Simulation summary

Formula  Case  Theory  Remark  Infrared intensity (per cell, field normal to the surface) [km/mol]
α-cristobalite SiO2(101) with 4.9 single silanols per nm²  band of the skeletal bend at N bonded to two C and Hf (mixed with the skeletal bend at Hf bonded to three N and two O; the 2nd highest in wavenumber of 3 such; 2 modes per cell) at the reacting site after the step O-H* + Hf(NEt2)4 → O-Hf(NEt2)3* + HNEt2, 1.6 nm² cell  rev-vdW-DF2  not checked against measurements; the product may have lower forms; less sure, as it couples to atoms that were held  16